{"formula": "NaCl-type PZr", "xc": "r2SCAN+rVV10", "magnetic moment [μB/atom]": 0.00}